DFT results

Crystal	Symmetry	Case	Method	Remark	Result
an isolated pair of neutral Rb and Ir atoms	-	lowest electronic state found, relative to the separate atoms	scalar-relativistic LDA	not checked against measurements	interaction energy (0.8 Å apart) 601.9 eV; interaction energy (0.9 Å apart) 366.3 eV; interaction energy (1 Å apart) 224.3 eV
CC(O)CHCO* dissociation into OCCHCO* and C* on Co(0001)	-	-	optB88-vdW//rev-vdW-DF2	the same calculation in rev-vdW-DF2 missed its lab check	activation barrier from the adsorbed reactant 0.62 eV
the gas-phase reaction Al(CH2CHCH2)I2 → AlI + CH2CHCH2I	-	-	CCSD(T)//PBE0-D3(BJ)	not checked against measurements	reaction enthalpy at 298 K 247.4 kJ/mol
initially clean monoclinic ZrO2(-111) with 5.3 × 10¹⁴ O atoms per cm² replaced, each by 2 Cl atoms	-	in-plane supercell area: 1.33 nm2	r2SCAN+rVV10	a rebuilt layer, which a real surface needn't reach	highest occupied level of the slab (relative to vacuum) -8.30 eV; lowest unoccupied level of the slab (relative to vacuum) -5.11 eV
reaction SiI* + H* → HI* + Si* on Ni/Si-terminated NiSi(010) (axes b < a < c)	-	-	rev-vdW-DF2	not checked against measurements	reaction energy (each species adsorbed separately) 1.43 eV
L12 Pd3Sn	Pm-3m, #221	-	RPBE + Boltzmann transport with electron-phonon scattering	the same calculation in r2SCAN missed its lab check on Hall coefficients for a constant mean free path	ordinary weak-field Hall coefficient at 295 K (negative if electron-like) 89.5 ×10⁻¹⁰ m³/C; phonon-limited Hall mobility at 295 K 310 cm²/(V s)
Hf0.25Zr0.75O2:Ge (Pca2₁, Ge on 3.12% of cation sites)	-	zero stress, one Zr24Hf7GeO64 special quasirandom structure (SQS)	PBEsol	not checked against measurements	lattice constant a 5.260 Å; lattice constant b 5.034 Å; lattice constant c 5.059 Å
adsorbate-free Ru (0001) facet	-	Cl atom (bonded to 3 Ru of the surface; one of 4 alike) of reacted SnCl4 (split into Sn (on Ru) and 4 × Cl (on Ru)), surface coverage 0.99 nm⁻²	r2SCAN ΔSCF on r2SCAN+rVV10 geometries	its lab check passed, but had no case like this; other products may be lower	core-level Cl 2p3/2 binding energy (from the Fermi level, calibrated to one measured line) 198.80 eV
N on O's site in amorphous Ga-Zn oxide (Ga:Zn = 1:2)	-	charge +1, as N bonded to an O, with O bonded to Zn at 1.94 Å, Zn at 1.97 Å, and N bonded to Ga at 1.90 Å, Ga at 1.92 Å	r2SCAN	a learned potential made the glass	O-N bond length 1.544 Å; highest harmonic wavenumber of the defect's atoms, with the host held 767 cm-1; Bader charge of that O -0.88 e; Bader charge of that N -0.92 e
bare (111) face of copper	-	bis(ethylcyclopentadienyl)ruthenium adsorbed, 0.88 nm² periodic slab model	r2SCAN+rVV10	-	molecular adsorption energy (negative if bound) -1.11 eV
InGaZnO4 with an amorphous structure	-	Ga atom (bonded to 4 O; 2.61 Å from the defect) at an O vacancy (charge +2; the missing O was bonded to 1 In and 2 Ga; nearest metals In at 2.1 Å, Ga at 2.6 Å, Ga at 2.7 Å, Ga at 2.8 Å and Zn at 3.0 Å)	LAK on r2SCAN geometries	such values missed their lab check; a learned potential made the glass; includes a lasting rearrangement of the glass	quadrupole coupling C_Q of ⁷¹Ga 12.3 MHz
F-Si(100) surface (2×1, 1 F on each dimer atom)	-	etch step F2(g) → F (on a further Si) + F (on a further Si and its neighbour Si), with the surface's Si-Si parted (the first reaction of F2 near the C-Si dimer bond of (*Si)2(*SiF)CF; C in place of the reacting Si atom), lateral cell size: 1.18 nm²	RPBE//r2SCAN+rVV10	not checked against measurements	adsorption energy before reaction (negative if bound) 0.17 eV; reaction energy (from the separated reactants to the product) -5.08 eV
alpha-quartz silica	-	N_O–Mg_Si center, charge -1, spin 1, about C1 symmetry, nucleus: O with 2 Si at 1.60 to 1.62 Å, 2.69 Å from the atom with the most spin	r2SCAN on HSE06 geometries	in a test radical the isotropic part was over 25% off the all-electron value	isotropic ¹⁷O hyperfine coupling a -1.86 MHz; axial ¹⁷O hyperfine coupling b (A∥ = a + 2b) -3.22 MHz
aluminum	Fm-3m, #225	free-standing 1.15 nm thick (111) film, 5 atomic layers thick, top surface covered by an ordered nitrogen overlayer at 7.3 atoms nm⁻²	PBEsol on rescaled r2SCAN geometries	this method missed its lab check on elements' work functions	work function (mean of the top and bottom faces) 3.78 eV
the reaction CCHCHCO* → CCHCHC* + O* on Rh(211)	-	-	rev-vdW-DF2	not checked against measurements	reaction energy (each species adsorbed separately) -0.19 eV
a free-standing (210) film of 26 cation layers cut from rock salt (Fm-3m) MgO	-	bare	r2SCAN+rVV10	not checked against measurements	mean cation Bader charge in cation layer 1 (counted from the surface, mean of both faces) 1.67 e; mean cation Bader charge in cation layer 2 (counted from the surface, mean of both faces) 1.66 e; mean cation Bader charge in cation layer 3 (counted from the surface, mean of both faces) 1.67 e; mean cation Bader charge in cation layer 4 (counted from the surface, mean of both faces) 1.67 e; mean cation Bader charge in cation layer 5 (counted from the surface, mean of both faces) 1.67 e; mean cation Bader charge in cation layer 6 (counted from the surface, mean of both faces) 1.67 e
a-HfO2 (6.7 OH/nm²)	-	reaction [C5H7O2]* + Ru(EtCp)2 → EtCp* + [C5H7O2]Ru(EtCp)* (Ru(EtCp)2 = bis(ethylcyclopentadienyl)ruthenium) at a full inhibitor layer of acetylacetone (enol) (bound by Hacac + OH* → C5H7O2* + H2O; 3.3 per nm²), less one molecule per cell,, 1.19 nm² periodic slab model	optB88-vdW//r2SCAN+rVV10	not checked against measurements; from a constrained structure, not a true saddle; one patch of a glass that a learned potential made	transition-state energy (relative to the separated reactants) 3.92 eV
P21/c ZrO2 with 6.25% of the cations replaced by Y and 6.25% by Nb	-	-2% biaxial strain relative to the polar phase's (001) plane, lowest-energy orientation for this phase, one Zr28Y2Nb2O64 SQS cell	LDA	not checked against measurements	calculated band gap (counting any defect levels) 3.21 eV
NiO(100), starting from the clean surface, with 5.8 O per nm² each exchanged for 2 Cl	-	in-plane supercell area: 1.38 nm2	HSE06//r2SCAN+rVV10	a rebuilt layer, which a real surface needn't reach	shift of the vacuum level from the unmodified surface (against the potential deep in the slab) 1.14 eV
gas-phase reaction TiCl3(NHMe) → TiCl3 + NHMe	-	-	a collision-limit estimate on ωB97M(2)//PBE0-D3(BJ)	not checked against measurements	log10 of an upper bound on the high-pressure rate constant in s⁻¹ (200 °C) -17.2; log10 of an upper bound on the high-pressure rate constant in s⁻¹ (300 °C) -10.9; log10 of an upper bound on the high-pressure rate constant in s⁻¹ (400 °C) -6.6
amorphous Si3N4 with surface densities of 4.3 NH2 and 4.3 NH per nm²	-	reaction [C11H19O2]* + HfCp(NMe2)3 → NMe2* + [C11H19O2]Hf(C5H5)(NMe2)2 (HfCp(NMe2)3 = (cyclopentadienyl)tris(dimethylamido)hafnium) at a full inhibitor layer of 2,2,6,6-tetramethyl-3,5-heptanedione (enol) (bound by Hthd + NH2* → C11H19O2* + NH3; 1.7 per nm²), 1.16 nm² periodic slab model	rev-vdW-DF2//r2SCAN+rVV10	not checked against measurements; from a constrained structure, not a true saddle; its edge-sharing tetrahedra may be unusually reactive; one patch of a glass that a learned potential made; the slab has a lower form	transition-state energy (relative to the separated reactants) 7.04 eV; activation barrier (from the adsorbed state) 7.71 eV
adsorbate-free Mo (110) facet	-	surface Mo atom (bonded to 10 Mo, and to C of the adsorbate; level with the adsorbate-free surface's top heavy atom; one of 2 alike) beside intact adsorbed RuCpEt(CO)2, surface coverage 0.89 nm⁻²	r2SCAN+rVV10	-	shortest bond length Mo-Mo 2.62 Å; longest bond length Mo-Mo 3.25 Å; bond length Mo-C (to the adsorbate) 2.05 Å
gas-phase reaction CF3CHCHC(CF3)O → CF3CHCHCO + CF3	-	-	r2SCAN-D4//PBE0-D3(BJ)	not checked against measurements	reaction enthalpy at 298 K 284.8 kJ/mol
H-containing amorphous SiBCN (8 at.% H, simulated as Si28B24N54C8H10)	-	reaction Si-N + HF → Si-F + H-N of one molecule with one Si-N bond, averaged over 3 representative bonds	rev-vdW-DF2 on r2SCAN+rVV10 geometries	the same calculation in r2SCAN+rVV10 missed its lab check on reaction energies; the glass is a bond-switching model; this glass's gap and easiest reactions may be those of defects; many such bonds gave no path; at some sites the attacked bond doesn't fully break	reaction energy (from the free gas and the empty glass, negative if favourable) -0.09 eV